SnMg2SiN4 (I-4, #82), neutral point defect Mg_{i}, 32-site supercell / LDA / maximum host-atom displacement 0.790 Å
(100)-oriented orthorhombic RuB2 surface, 7.1 Å thick / r²SCAN+rVV10 / mean density of states in a window of roughly ±0.2 eV centred on EF 0.288 states/eV per atom
HfSSe (P3m1, #156), neutral point defect V_{Hf}, vs. pure elements, 27 atoms/cell / optB88-vdW (remark: doubtful: it includes the strain energy of another functional's geometry) / ΔEf 7.5 eV
Zn2SeTe (P-4m2, #115), point defect Bi_{Te}, site fraction 1/8 / GGA-PBE / a 4.209 Å / c-axis lattice parameter 5.973 Å / ⟨d⟩ from the doped site to its 4 NNs 2.663 Å / relative variation of the volume per atom 0.551 %
CdAg3 (P63/mmc, #194), neutral point defect V_{Cd}, 24-site supercell / r²SCAN (remark: doubtful) / mean density of states in a window of roughly ±0.4 eV centred on EF 0.296 states/eV per atom
(010)-oriented Nb3Ta2N5 surface (Amm2, #38), 14.8 Å thick / WC / mean density of states in a window of roughly ±0.2 eV centred on EF 0.347 states/eV per atom
H4SnN2F2 (C2/m, #12), neutral point defect V_{Sn}, 36-site supercell / rev-vdW-DF2 / total magnetic moment per cell 4.001 μB / maximum spin magnetic moment on a single atom 0.569 μB
V2ZrO6H2 (P-3m1, #164), nanosheet, 2L / LAK / VBM depth below vacuum 8.1 eV
Ga3Al2PAs4 (R3m), (11-20) surface, 6.0 Å film / GGA-PBE / VBM depth below vacuum 5.2 eV
TiHfSe4 (P-3m1), As substituting for Se (next to 3 Ti), 25% As / rev-vdW-DF2 / mean density of states in a window of roughly ±0.4 eV centred on EF 0.411 states/eV per atom
δ-WN, point defect Ta_{W}, site fraction 1/18 / GGA-PBE / mean density of states in a window of roughly ±0.4 eV centred on EF 0.519 states/eV per atom
M'-YTaO4 (P2/c), neutral H interstitial, 24-atom cell, from the pure elements / GGA-PBEsol / ΔEf 2.1 eV